First-principles data

r2SCAN+rVV10 gives TmOI (P4/nmm) (at 600 K) a lattice contribution to the thermal conductivity parallel to a of 4.1 W m⁻¹ K⁻¹, a LTC along the b-axis of 4.1 W m⁻¹ K⁻¹ and a c-axis phonon thermal conductivity kph of 0.36 W m⁻¹ K⁻¹. r2SCAN+rVV10 predicts that TeSe₂ (C2) (at 600 K) has a lattice contribution to the thermal conductivity parallel to a of 0.54 W m⁻¹ K⁻¹, a LTC along the b-axis of 0.76 W m⁻¹ K⁻¹ and a c-axis phonon thermal conductivity kph of 1.8 W m⁻¹ K⁻¹.